{"compound": "Mg4CdSe5", "space_group": "P3m1", "system": "Sb substituting for Se", "method": "r2SCAN+rVV10, against HSE06's band edges", "position of the defect's donor level below E_CBM [eV]": 1.99, "acceptor ionization energy [eV]": 1.35, "trap depth of the deepest defect level, relative to the nearest band edge [eV]": 1.27}
{"compound": "ε-VO(PO4)", "space_group": "Cc", "system": "W substituting for P", "method": "r2SCAN, against HSE06's band edges", "position of the defect's donor level below E_CBM [eV]": 0.71, "trap depth of the deepest defect level, relative to the nearest band edge [eV]": 0.71}
{"compound": "MgB7", "space_group": "Imma", "system": "interstitial C", "method": "r2SCAN, against HSE06's band edges", "position of the defect's donor level below E_CBM [eV]": 1.15, "acceptor ionization energy [eV]": 1.05, "trap depth of the deepest defect level, relative to the nearest band edge [eV]": 1.05}
{"compound": "Ca2Ge7O16", "space_group": "P-4b2", "system": "O self-interstitial", "method": "r2SCAN, against HSE06's band edges", "position of the defect's donor level below E_CBM [eV]": 3.37, "acceptor ionization energy [eV]": 2.90, "trap depth of the deepest defect level, relative to the nearest band edge [eV]": 2.16}